According to r2SCAN+U+rVV10, F3NiO2P (Cc, #9) has a theoretical band gap of 4.31 eV.
According to rev-vdW-DF2, lead(II) oxide (PbO) (Pmn2_1, #31) has a magnetic moment per atom of 0.00 μB per atom.
At the r2SCAN+rVV10 level, Cs3HgKSe3 (Cc, #9) shows a theoretical min. direct gap of 1.88 eV.
At the DFT-r2SCAN level, Ni2Ga (Pnma) (no spin) shows a volume of 11.4 Å³/atom.
According to DFT-HSE06, high-pressure hexagonal lithium carbonate has a magnetic moment per atom of 0.00 μB per atom.
According to DFT-HSE06, Ba2IrN2Rh (P-3m1, #164) has a theoretical min. direct gap of 0.62 eV.
According to DFT-PBE, Co9O (P-3m1, #164) has a volume of 11.1 Å³/atom.
According to r2SCAN+rVV10, AcCs2Se2 (R-3m, #166) has an ionisation energy of a free-standing layer of 2.57 eV, a vacuum-level shift from one side of a freestanding layer to the other of 0.00 eV, a theoretical Eg(monolayer) − Eg(bulk) of 0.00 eV, a 2D magnetization M2D of a freestanding layer of 0 μB per nm² and an E_exf of 21.1 meV Å⁻².
According to DFT-r2SCAN, Mn23Th6 (Fm-3m, #225) has a magnetic moment per atom of 1.02 μB per atom.
According to DFT-r2SCAN, CsCuF5Pd (Imma, #74) has a volumetric mass density of 4.98 g/cc, an energy above the convex hull of competing phases of 12 meV atom⁻¹ and a cohesive energy of 3.65 eV per atom.
According to r2SCAN+U, BeF4V (Cmcm, #63) has a volume of 11.4 Å³/atom.
According to DFT-PBEsol, lutetium oxyhydroxide (LuO(OH)) (Pnma, #62) has a volume of 10.2 Å³/atom.
According to DFT-r2SCAN, F3LiMn (P2_1, #4) has a largest site-resolved magnetic moment of 4.18 Bohr magnetons, a magnetization of 0.50 T and an energy by which FM order is favored over the best competing order of -15 meV per magnetic atom.
At the DFT-r2SCAN level, EuGaIrSn (Amm2, #38) shows a magnetic moment per atom of 1.75 μB per atom.
According to r2SCAN+rVV10, CsPbSb (P-4m2, #115) has a magnetic moment per atom of 0.00 μB per atom.
At the DFT-r2SCAN level, As2CuFeK (I-4m2, #119) shows a largest site-resolved magnetic moment of 2.86 Bohr magnetons, a magnetization of 0.00 T, an absolute value of the spin polarization at EF of 0.0 % and an energy by which FM order is favored over the best competing order of -217.7 meV per magnetic atom.